DFT results

With r2SCAN+rVV10, we obtain for HfCl4 adsorbed on a full inhibitor layer of 1,2,4-triazole (bound by triazole → C2H2N3* + ½ H2; 5.4 per nm²) on bare Cu(111) (1.48 nm² cell) a shortest distance from the molecule's Hf to an inhibitor's N of 2.41 Å, a height of the precursor's Hf above the undisturbed layer's top heavy atom of 1.9 Å and a net Bader charge of the adsorbed molecule of -0.08 e.